{"compound": "a-SiO2", "system": "one CO2 molecule, static geometry at the minimum-energy site of one simulation cell, centre 3.09 Å from the closest atom of the guest-free glass, closest contact C···O = 3.06 Å", "method": "r2SCAN+rVV10", "remark": "a learned potential made the glass", "maximum guest harmonic frequency in the frozen-host approximation [cm^-1]": 2400, "ω_harm of the guest (2nd highest mode, fixed host) [cm^-1]": 1350, "3rd highest harmonic frequency of the guest (host atoms fixed) [cm^-1]": 640, "4th highest harmonic eigenfrequency of the guest with the glass immobilised [cm^-1]": 640, "5th highest harmonic eigenfrequency of the guest with the glass immobilised [cm^-1]": 90, "6th highest harmonic eigenfrequency of the guest with the glass immobilised [cm^-1]": 70}
{"compound": "organosilicate glass (SiCOH) with 25% of the bridging O atoms replaced by CH2 (Si32C16O48H32 supercell)", "system": "one H2O molecule, static geometry at the minimum-energy site of one simulation cell, centre 2.22 Å from the closest atom of the guest-free glass, closest contact H···O = 1.92 Å", "method": "r2SCAN+rVV10", "remark": "the glass is a bond-switching model", "maximum guest harmonic frequency in the frozen-host approximation [cm^-1]": 3760, "ω_harm of the guest (2nd highest mode, fixed host) [cm^-1]": 3660, "3rd highest harmonic frequency of the guest (host atoms fixed) [cm^-1]": 1630, "4th highest harmonic eigenfrequency of the guest with the glass immobilised [cm^-1]": 560, "5th highest harmonic eigenfrequency of the guest with the glass immobilised [cm^-1]": 450, "6th highest harmonic eigenfrequency of the guest with the glass immobilised [cm^-1]": 340}
{"compound": "methyl-terminated OSG (SiCOH) with Me/Si = 1.0 (Si22C22O33H66 cell)", "system": "one CH4 molecule, saddle point at one cell's diffusion bottleneck, centred 1.67 Å from the closest atom of the pristine glass, with a shortest contact of 2.10 Å (H–H)", "method": "r2SCAN+rVV10", "remark": "the glass is a bond-switching model", "maximum guest harmonic frequency in the frozen-host approximation [cm^-1]": 3180, "ω_harm of the guest (2nd highest mode, fixed host) [cm^-1]": 3140, "3rd highest harmonic frequency of the guest (host atoms fixed) [cm^-1]": 3130, "4th highest harmonic eigenfrequency of the guest with the glass immobilised [cm^-1]": 3010, "5th highest harmonic eigenfrequency of the guest with the glass immobilised [cm^-1]": 1550, "6th highest harmonic eigenfrequency of the guest with the glass immobilised [cm^-1]": 1540}
{"compound": "a-SiOₓ (x = 1.75, Si40O70 model)", "system": "one H2O molecule, transition state with closest guest–host pair H···O at 1.85 Å, in one cell's bottleneck, bounded by a ring of 8 Si plus 7 O and centred 2.43 Å from the nearest atom of the glass without the guest", "method": "r2SCAN+rVV10", "remark": "the glass is a bond-switching model", "7th highest harmonic eigenfrequency of the guest with the glass immobilised [cm^-1]": 270, "8th highest harmonic eigenfrequency of the guest with the glass immobilised [cm^-1]": 160}
{"compound": "carbon-doped oxide (SiCOH) with two CH3 for every three Si (amorphous Si27C18O45H54 model)", "system": "one triplet O2 molecule, static geometry at the minimum-energy site of one simulation cell, centre 3.13 Å from the closest atom of the guest-free glass, closest contact O···H = 2.70 Å", "method": "r2SCAN+rVV10", "remark": "the glass is a bond-switching model; the search can miss sites where the gas takes an electron or reacts", "maximum guest harmonic frequency in the frozen-host approximation [cm^-1]": 1640, "ω_harm of the guest (2nd highest mode, fixed host) [cm^-1]": 80, "3rd highest harmonic frequency of the guest (host atoms fixed) [cm^-1]": 80, "4th highest harmonic eigenfrequency of the guest with the glass immobilised [cm^-1]": 60, "5th highest harmonic eigenfrequency of the guest with the glass immobilised [cm^-1]": 50, "6th highest harmonic eigenfrequency of the guest with the glass immobilised [cm^-1]": 40}
{"compound": "amorphous AlN", "system": "one H2 molecule, at one cell's lowest site, centred 2.25 Å from the nearest atom of the undisturbed glass, closest contact H to N 2.01 Å, at rest", "method": "r2SCAN+rVV10", "remark": "a learned potential made the glass; for the intact gas, which may also react with the glass", "maximum guest harmonic frequency in the frozen-host approximation [cm^-1]": 4150, "ω_harm of the guest (2nd highest mode, fixed host) [cm^-1]": 790, "3rd highest harmonic frequency of the guest (host atoms fixed) [cm^-1]": 640, "4th highest harmonic eigenfrequency of the guest with the glass immobilised [cm^-1]": 580, "5th highest harmonic eigenfrequency of the guest with the glass immobilised [cm^-1]": 520, "6th highest harmonic eigenfrequency of the guest with the glass immobilised [cm^-1]": 450}
{"compound": "amorphous SiOCN with 11% H (modelled as Si40O40N18C10H14)", "system": "one triplet O2 molecule, at one cell's bottleneck, in a ring of 7 Si, 2 N and 5 O atoms, centred 1.73 Å from the nearest atom of the undisturbed glass, closest contact O to O 2.37 Å, at the transition state", "method": "r2SCAN+rVV10", "remark": "the glass is a bond-switching model; the search can miss sites where the gas takes an electron or reacts", "maximum guest harmonic frequency in the frozen-host approximation [cm^-1]": 1600, "ω_harm of the guest (2nd highest mode, fixed host) [cm^-1]": 340, "3rd highest harmonic frequency of the guest (host atoms fixed) [cm^-1]": 330, "4th highest harmonic eigenfrequency of the guest with the glass immobilised [cm^-1]": 220, "5th highest harmonic eigenfrequency of the guest with the glass immobilised [cm^-1]": 180}
{"compound": "Si30C10O55H30 model of organosilicate glass (SiCOH) with a methyl-to-silicon ratio of 1:3", "system": "one Cl2 molecule, static geometry at the minimum-energy site of one simulation cell, centre 2.39 Å from the closest atom of the guest-free glass, closest contact Cl···H = 2.69 Å", "method": "r2SCAN+rVV10", "remark": "the glass is a bond-switching model", "maximum guest harmonic frequency in the frozen-host approximation [cm^-1]": 540, "ω_harm of the guest (2nd highest mode, fixed host) [cm^-1]": 100, "3rd highest harmonic frequency of the guest (host atoms fixed) [cm^-1]": 90, "4th highest harmonic eigenfrequency of the guest with the glass immobilised [cm^-1]": 70, "5th highest harmonic eigenfrequency of the guest with the glass immobilised [cm^-1]": 60, "6th highest harmonic eigenfrequency of the guest with the glass immobilised [cm^-1]": 40}
{"compound": "C96H54 model of a-C:H at 36 at% H", "system": "one NO molecule, static geometry at the minimum-energy site of one simulation cell, centre 2.64 Å from the closest atom of the guest-free glass, closest contact N···H = 2.37 Å", "method": "r2SCAN+rVV10", "remark": "the glass is a bond-switching model; the search can miss sites where the gas takes an electron or reacts", "maximum guest harmonic frequency in the frozen-host approximation [cm^-1]": 1880, "ω_harm of the guest (2nd highest mode, fixed host) [cm^-1]": 150, "3rd highest harmonic frequency of the guest (host atoms fixed) [cm^-1]": 70, "4th highest harmonic eigenfrequency of the guest with the glass immobilised [cm^-1]": 60, "5th highest harmonic eigenfrequency of the guest with the glass immobilised [cm^-1]": 50, "6th highest harmonic eigenfrequency of the guest with the glass immobilised [cm^-1]": 40}
{"compound": "borophosphosilicate glass with three B and two P to 14 Si (modelled as Si28B6P4O75)", "system": "one Xe atom, at one cell's bottleneck, in a ring of 7 Si, 1 B and 8 O atoms, centred 1.62 Å from the nearest atom of the undisturbed glass, closest contact Xe to B 2.68 Å, at the transition state", "method": "r2SCAN+rVV10", "remark": "the glass is a bond-switching model", "maximum guest harmonic frequency in the frozen-host approximation [cm^-1]": 170, "ω_harm of the guest (2nd highest mode, fixed host) [cm^-1]": 90}
{"compound": "amorphous SiBCN with 8% H (modelled as Si28B24N54C8H10)", "system": "one Kr atom, at one cell's lowest site, centred 2.99 Å from the nearest atom of the undisturbed glass, closest contact Kr to H 2.99 Å, at rest", "method": "r2SCAN+rVV10", "remark": "the glass is a bond-switching model", "maximum guest harmonic frequency in the frozen-host approximation [cm^-1]": 90, "ω_harm of the guest (2nd highest mode, fixed host) [cm^-1]": 50, "3rd highest harmonic frequency of the guest (host atoms fixed) [cm^-1]": 40}
{"compound": "H12Si108 model of a-Si:H with 10% H", "system": "one N2 molecule, static geometry at the minimum-energy site of one simulation cell, centre 2.22 Å from the closest atom of the guest-free glass, closest contact N···H = 2.42 Å", "method": "r2SCAN+rVV10", "remark": "a learned potential made the glass; for the intact gas, which may also react with the glass", "maximum guest harmonic frequency in the frozen-host approximation [cm^-1]": 2440, "ω_harm of the guest (2nd highest mode, fixed host) [cm^-1]": 190, "3rd highest harmonic frequency of the guest (host atoms fixed) [cm^-1]": 180, "4th highest harmonic eigenfrequency of the guest with the glass immobilised [cm^-1]": 140, "5th highest harmonic eigenfrequency of the guest with the glass immobilised [cm^-1]": 110, "6th highest harmonic eigenfrequency of the guest with the glass immobilised [cm^-1]": 90}